Computed values

* (10-10)-oriented alpha-Ge3N4 surface, top layer 2 Ge, then N, from the bulk band edges: r²SCAN IP 6.56 eV
* CsYCdSe3 in #63, fluorine incorporated on the selenium sublattice, site 8f at 0 0.38 0.54: r2SCAN+rVV10 with HSE06 band edges (remark: further charges may be stable) ZPL energy for hole capture by the -1 charge state 1.94 eV, Franck-Condon shift d_FC for capture of a hole by a center of charge -1 0.81 eV, ⟨ħω⟩ (h⁺ capture, initial q = -1) 20 meV, S (Huang–Rhys, lower bound) for h⁺ capture at q = -1 40.7, classical activation barrier to radiationless hole capture at a centre of charge -1 0.40 eV, free-to-bound emission peak (radiative hole capture, initial q = -1) 1.14 eV
* ScZr2Ru3 in P4/mmm, (100) surface, ending in half a plane of Ru over ScZr2: r²SCAN mean tensile surface stress (τ_11 + τ_22)/2 1.2 N/m
* C18H32CdN6O8 in #5, chlorine incorporated on the oxygen sublattice, site 4c at 0.07 0.29 0.31, in equilibrium with the phases into which the crystal would decompose: r2SCAN+rVV10 with HSE06 band edges ΔE_f(q = +1) with the Fermi energy at the VBM -0.17 eV, ΔE_f(q = 0) with the Fermi energy at the VBM 2.89 eV, ΔE_f(q = -1) with the Fermi energy at the VBM 7.31 eV
* LaAs2 in P21/c, Te on As's site, site 4e at 0.46 0.15 0.67, in the growth that favours it most: r2SCAN+rVV10 with HSE06 band edges ΔE_f(q = +1) with the Fermi energy at the VBM 0.60 eV, ΔE_f(q = 0) with the Fermi energy at the VBM 0.86 eV, ΔE_f(q = -1) with the Fermi energy at the VBM 1.11 eV
* (010)-oriented SrY2RhO6 surface in #14, top layer O, then O, O and Y, from the bulk band edges: HSE06 CBM depth below vacuum 3.17 eV
* half-Heusler YPdBi, tellurium incorporated on the bismuth sublattice, in the growth that favours it most: r2SCAN with HSE06 band edges ΔE_f(q = +1) with the Fermi energy at the VBM 0.46 eV, ΔE_f(q = 0) with the Fermi energy at the VBM 0.75 eV
* Cd3BeSe4 in P-43m, Se on Cd's site: r2SCAN+rVV10 with HSE06 band edges no. of unpaired e⁻ (charge +2) 0.00, no. of unpaired e⁻ (charge +1) 1, no. of unpaired e⁻ (charge 0) 0.00, no. of unpaired e⁻ (charge -2) 0.00